DFT results

Formula, Space group, Case, Method, WF [eV]
Nb2O3Sr, I4/mmm, (001) surface plane, r2SCAN, 1.9
N3Ti2V, Immm, (001) surface plane, r2SCAN, 2.9
Ti5Si3C, P63/mcm, (21-30) surface, r2SCAN, 4.6
NiSbZr, Pnma, "(101) surface plane, no spin", r2SCAN, 4.3
B2C4CsN, Amm2, (100) surface plane, r²SCAN+rVV10, 1.2
Rh2ZrSn, I4/mmm, (213) surface, r2SCAN, 3.7
PTa, I4_1md, (110) surface plane, r2SCAN, 4.0
Ti2IrPd2, I4/mmm, (105) surface, r2SCAN, 4.3
Nb5C4H, I4/m, (130) surface plane, r2SCAN, 3.6
NiZr3, Pnma, "(021) surface plane, no spin", r2SCAN, 3.6
GaMg2Pt, Fm-3m, (311) surface plane, r2SCAN, 4.0
CoSi4Tc3Th2, Ibam, "(103) surface plane, no spin", r2SCAN, 4.0
Al8C8La3, P-3m1, (02-21) surface plane, r2SCAN, 2.4
Bi4Li5S9, I4/mmm, (001) surface plane, r²SCAN+rVV10, 5.2
AlBeCo2, Fm-3m, "(210) surface plane, no spin", PBEsol, 4.5
Ti2TaN3, P63/mmc, (10-10) surface, r2SCAN, 3.9